{"compound": "gaseous CCl2I2", "system": "name: dichlorodiiodomethane", "method": "binary-encounter-Bethe (BEB) theory on G0W0 levels//ωB97X-D3(BJ)", "remark": "not checked against measurements", "10 eV total electron ionisation (EI) cross-section [Å²]": 0.0844, "12 eV total electron ionisation (EI) cross-section [Å²]": 1.52, "15 eV total electron ionisation (EI) cross-section [Å²]": 4.66, "20 eV total electron ionisation (EI) cross-section [Å²]": 9.46, "30 eV total electron ionisation (EI) cross-section [Å²]": 15.3, "50 eV total electron ionisation (EI) cross-section [Å²]": 19.2}
{"compound": "gaseous GaMe2(vinyl)", "system": "name: dimethyl(vinyl)gallium", "method": "binary-encounter-Bethe (BEB) theory on G0W0 levels//ωB97X-D3(BJ)", "remark": "not checked against measurements", "10 eV total electron ionisation (EI) cross-section [Å²]": 0.0242, "12 eV total electron ionisation (EI) cross-section [Å²]": 0.775, "15 eV total electron ionisation (EI) cross-section [Å²]": 2.36, "20 eV total electron ionisation (EI) cross-section [Å²]": 5.84, "30 eV total electron ionisation (EI) cross-section [Å²]": 10.6, "50 eV total electron ionisation (EI) cross-section [Å²]": 14.4}
{"compound": "gaseous PtBr", "system": "name: platinum monobromide", "method": "binary-encounter-Bethe (BEB) theory on G0W0 levels//ωB97X-D3(BJ)", "remark": "not checked against measurements", "10 eV total electron ionisation (EI) cross-section [Å²]": 0.246, "12 eV total electron ionisation (EI) cross-section [Å²]": 1.35, "15 eV total electron ionisation (EI) cross-section [Å²]": 3.49, "20 eV total electron ionisation (EI) cross-section [Å²]": 6.31, "30 eV total electron ionisation (EI) cross-section [Å²]": 9.60, "50 eV total electron ionisation (EI) cross-section [Å²]": 11.8}
{"compound": "gaseous RuCl(NH2)", "system": "name: amidochlororuthenium", "method": "binary-encounter-Bethe (BEB) theory on Hartree-Fock orbitals with an ωB97M-V threshold", "remark": "not checked against measurements; its ionization threshold is unsure", "10 eV total electron ionisation (EI) cross-section [Å²]": 0.0792, "12 eV total electron ionisation (EI) cross-section [Å²]": 0.443, "15 eV total electron ionisation (EI) cross-section [Å²]": 1.84}
{"compound": "gaseous ScEt2(NH2)", "system": "name: amidodiethylscandium", "method": "binary-encounter-Bethe (BEB) theory on G0W0 levels//ωB97X-D3(BJ)", "remark": "not checked against measurements", "10 eV total electron ionisation (EI) cross-section [Å²]": 0.815, "12 eV total electron ionisation (EI) cross-section [Å²]": 1.87, "15 eV total electron ionisation (EI) cross-section [Å²]": 4.16, "20 eV total electron ionisation (EI) cross-section [Å²]": 8.65, "30 eV total electron ionisation (EI) cross-section [Å²]": 14.7, "50 eV total electron ionisation (EI) cross-section [Å²]": 19.3}
{"compound": "gaseous Al(SH)", "system": "name: (sulfanyl)aluminium", "method": "binary-encounter-Bethe (BEB) theory on G0W0 levels//ωB97X-D3(BJ)", "remark": "not checked against measurements", "10 eV total electron ionisation (EI) cross-section [Å²]": 0.436, "12 eV total electron ionisation (EI) cross-section [Å²]": 1.42, "15 eV total electron ionisation (EI) cross-section [Å²]": 3.00, "20 eV total electron ionisation (EI) cross-section [Å²]": 5.16, "30 eV total electron ionisation (EI) cross-section [Å²]": 7.42, "50 eV total electron ionisation (EI) cross-section [Å²]": 8.45}
{"compound": "gaseous Mg(SiMe3)Cl", "system": "name: chloro(trimethylsilyl)magnesium", "method": "binary-encounter-Bethe (BEB) theory on G0W0 levels//ωB97X-D3(BJ)", "remark": "not checked against measurements", "10 eV total electron ionisation (EI) cross-section [Å²]": 0.339, "12 eV total electron ionisation (EI) cross-section [Å²]": 1.32, "15 eV total electron ionisation (EI) cross-section [Å²]": 4.00, "20 eV total electron ionisation (EI) cross-section [Å²]": 9.07, "30 eV total electron ionisation (EI) cross-section [Å²]": 15.4, "50 eV total electron ionisation (EI) cross-section [Å²]": 19.7}
{"compound": "gaseous AlMe3(AsH3)", "system": "name: (arsine)trimethylaluminium", "method": "binary-encounter-Bethe (BEB) theory on G0W0 levels//ωB97X-D3(BJ)", "remark": "not checked against measurements", "10 eV total electron ionisation (EI) cross-section [Å²]": 0.147, "12 eV total electron ionisation (EI) cross-section [Å²]": 1.02, "15 eV total electron ionisation (EI) cross-section [Å²]": 3.39, "20 eV total electron ionisation (EI) cross-section [Å²]": 8.23, "30 eV total electron ionisation (EI) cross-section [Å²]": 14.5, "50 eV total electron ionisation (EI) cross-section [Å²]": 18.6}
{"compound": "gaseous IrClBr2", "system": "name: dibromochloroiridium", "method": "binary-encounter-Bethe (BEB) theory on G0W0 levels//ωB97X-D3(BJ)", "remark": "not checked against measurements", "10 eV total electron ionisation (EI) cross-section [Å²]": 0.106, "12 eV total electron ionisation (EI) cross-section [Å²]": 1.01, "15 eV total electron ionisation (EI) cross-section [Å²]": 3.77, "20 eV total electron ionisation (EI) cross-section [Å²]": 8.30, "30 eV total electron ionisation (EI) cross-section [Å²]": 13.8, "50 eV total electron ionisation (EI) cross-section [Å²]": 17.6}
{"compound": "gaseous MgH(OEt)", "system": "name: ethoxohydridomagnesium", "method": "binary-encounter-Bethe (BEB) theory on G0W0 levels//ωB97X-D3(BJ)", "remark": "not checked against measurements", "10 eV total electron ionisation (EI) cross-section [Å²]": 0.0432, "12 eV total electron ionisation (EI) cross-section [Å²]": 0.701, "15 eV total electron ionisation (EI) cross-section [Å²]": 2.12, "20 eV total electron ionisation (EI) cross-section [Å²]": 4.75, "30 eV total electron ionisation (EI) cross-section [Å²]": 8.24, "50 eV total electron ionisation (EI) cross-section [Å²]": 10.8}
{"compound": "gaseous In(NCO)", "system": "name: (isocyanato)indium", "method": "binary-encounter-Bethe (BEB) theory on G0W0 levels//ωB97X-D3(BJ)", "remark": "not checked against measurements", "10 eV total electron ionisation (EI) cross-section [Å²]": 0.0339, "12 eV total electron ionisation (EI) cross-section [Å²]": 0.581, "15 eV total electron ionisation (EI) cross-section [Å²]": 1.52, "20 eV total electron ionisation (EI) cross-section [Å²]": 3.34, "30 eV total electron ionisation (EI) cross-section [Å²]": 5.91, "50 eV total electron ionisation (EI) cross-section [Å²]": 8.42}
{"compound": "gaseous ZnH(NHtBu)", "system": "name: (tert-butylamido)hydridozinc", "method": "binary-encounter-Bethe (BEB) theory on G0W0 levels//ωB97X-D3(BJ)", "remark": "not checked against measurements", "10 eV total electron ionisation (EI) cross-section [Å²]": 0.282, "12 eV total electron ionisation (EI) cross-section [Å²]": 0.737, "15 eV total electron ionisation (EI) cross-section [Å²]": 2.50, "20 eV total electron ionisation (EI) cross-section [Å²]": 6.23, "30 eV total electron ionisation (EI) cross-section [Å²]": 11.6, "50 eV total electron ionisation (EI) cross-section [Å²]": 16.2}